SevenNet-0 (machine-learned potential) predicts that LaYRu2Si2 (P4mm) has a stiffness matrix element C44 of 21.36 GPa and a Poisson's ratio (Voigt–Reuss–Hill average) of 0.311. PET-OMAD-S (machine-learned potential) predicts that ordered HfIn₀.₅Al₀.₅ (P4/mmm, #123) has a stiffness matrix element C44 of 77.76 GPa, a Poisson's ratio (Voigt–Reuss–Hill average) of 0.273, a polycrystalline longitudinal sound velocity of 4.163 km s⁻¹, a speed of sound (shear waves, polycrystal) of 2.325 km s⁻¹ and a Debye temperature from elastic constants of 285.6 K. MACE-MPA-0 (machine-learned potential) predicts that Y3NiIn2Ga3 (P-62m) has a stiffness matrix element C44 of 55.67 GPa, a Poisson's ratio (Voigt–Reuss–Hill average) of 0.304, a polycrystalline longitudinal sound velocity of 4.125 km s⁻¹, a speed of sound (shear waves, polycrystal) of 2.190 km s⁻¹ and a Debye temperature from elastic constants of 261.0 K. PET-MAD-S 1.6+D3(BJ) (machine-learned potential) gives Fr2SnI4 (I4/mmm) a stiffness matrix element C44 of 2.63 GPa, a Poisson's ratio (Voigt–Reuss–Hill average) of 0.326, a polycrystalline longitudinal sound velocity of 2.052 km s⁻¹, a speed of sound (shear waves, polycrystal) of 1.043 km s⁻¹ and a Debye temperature from elastic constants of 93.39 K. PET-OMat-S (machine-learned potential) predicts that FeIrGa intermetallic (P-62m, #189) has a stiffness matrix element C44 of 41.17 GPa, a Poisson's ratio (Voigt–Reuss–Hill average) of 0.354, a polycrystalline longitudinal sound velocity of 4.298 km s⁻¹, a speed of sound (shear waves, polycrystal) of 2.041 km s⁻¹ and a Debye temperature from elastic constants of 282.3 K. PET-OMAD-S (machine-learned potential) predicts that SrPt2ZnGe (I-4m2) has a stiffness matrix element C44 of 30.64 GPa, a Poisson's ratio (Voigt–Reuss–Hill average) of 0.404, a polycrystalline longitudinal sound velocity of 3.581 km s⁻¹, a speed of sound (shear waves, polycrystal) of 1.440 km s⁻¹ and a Debye temperature from elastic constants of 180.2 K. SevenNet-l3i5 (machine-learned potential) gives Ta₅Nb₂ intermetallic (I4/mmm, #139) a stiffness matrix element C44 of 10.42 GPa, a Poisson's ratio (Voigt–Reuss–Hill average) of 0.456, a polycrystalline longitudinal sound velocity of 3.903 km s⁻¹, a speed of sound (shear waves, polycrystal) of 1.109 km s⁻¹ and a Debye temperature from elastic constants of 142.7 K. PET-OMAD-S (machine-learned potential) gives the strontium palladium phosphide SrPd₂P₄ (I4/mmm, #139) a stiffness matrix element C44 of 33.12 GPa, a Poisson's ratio (Voigt–Reuss–Hill average) of 0.325, a polycrystalline longitudinal sound velocity of 5.443 km s⁻¹, a speed of sound (shear waves, polycrystal) of 2.772 km s⁻¹ and a Debye temperature from elastic constants of 346.5 K.